Q: What does r2SCAN give for Sc₃SbTe₃ (space group I4₁32)?
A: The bulk modulus K is 46 GPa.

Q: What does r2SCAN give for Nb₂Ru₃Zn (space group Cmmm)?
A: The bulk modulus K is 238 GPa.

Q: What does r2SCAN give for ThRh₅As₂ (space group Immm)?
A: The bulk modulus K is 197 GPa.

Q: What does r2SCAN give for ScHf₂N₃ (space group P3̄m1)?
A: The bulk modulus K is 256 GPa.

Q: What does r2SCAN give for Mg3HfPt4 (space group Pmma)?
A: The bulk modulus K is 153 GPa.

Q: What does r²SCAN+rVV10 give for YNiIn (space group P6̄2m)?
A: The bulk modulus K is 96 GPa.

Task: estimate the r2SCAN result for In₃Sb₅O₁₂ (space group I4̄3m).
Answer: bulk modulus K 80 GPa

Q: What does r2SCAN give for YScSe₃ (space group Pnma)?
A: The bulk modulus K is 67 GPa.

Task: estimate the r2SCAN result for KNb2S4 (space group Imm2).
Answer: bulk modulus K 53 GPa

Q: What does r2SCAN give for Li₇W₅O₁₆ (space group Cm)?
A: The bulk modulus K is 118 GPa.

Task: estimate the r²SCAN+rVV10 result for SrCuN (space group Pnma).
Answer: bulk modulus K 77 GPa

Task: estimate the r2SCAN result for Y₂SnSe (space group Cmcm).
Answer: bulk modulus K 73 GPa